DFT results

When the aqueous cleavage of the Si-N bond of SiF2-NH in the ring SiF2NH(SiH2NH)3 (a cluster model of silicon nitride) by water (helped by H3PO4) (3 further explicit waters, etchant at 1 mol/L, associative path) is calculated with ωB97M-V/C-PCM//B3LYP-D4 (remark: this method missed its lab check), the ΔG(INT7) vs. separated reactants (adduct, 25 °C) is 16.6 kJ/mol, the Gibbs energy of the eighth transition state relative to the separated reactants (H transfer, 25 °C) is 17.6 kJ/mol, the Gibbs energy of the eighth intermediate relative to the separated reactants (adduct, 25 °C) is 3.9 kJ/mol, the Gibbs energy of the ninth transition state relative to the separated reactants (Si-N breaks, 25 °C) is 21.8 kJ/mol and the ΔG(separated reactants → product complex) at 25 °C is -25.1 kJ/mol.